DFT results

Within PW91, ordered Ga0.75Al0.25P0.75As0.25 [Amm2] is found to have a calculated minimum vertical band gap of 1.312 eV.
Mo4STe7 [Pm] was studied in rev-vdW-DF2, where its a-axis length equals 6.031 Å, its unit-cell parameter b equals 3.486 Å, its c equals 13.98 Å, its crystallographic density D_x equals 7.397 g/cm^3, its mean NN distance equals 2.651 Å and its angle between the a and c axes of the conventional cell equals 90.09 deg.
Within DFT-PBEsol, In [P6/mmm] is found to have a calculated E_gap of 0.00 eV. As measured, In (I4/mmm) has a band gap of 0 eV (a metal, no gap).
Within DFT-PBE, ordered Zr0.5Ti0.5O2 [I-4m2] (+4.5% biaxial strain in the (001) plane) is found to have an ε_zz (z normal to the (001) plane) of -4.976 %.